amorphous InGaZnO4, 11 O atoms (those within 4 Å of the defect) at interstitial H (charge -1; as H on metal; nearest metals Ga at 1.6 Å, Zn at 1.7 Å, In at 2.9 Å, Zn at 3.0 Å and Zn at 3.5 Å) by r²SCAN (remark: not checked against measurements; a learned potential made the glass; usually not the lowest form at this charge; includes a lasting rearrangement of the glass; without the cell's charged background, about 0.2 eV higher per unit of positive charge) → mean initial-state O 1s binding-energy shift (relative to the same atoms without the defect) -0.04 eV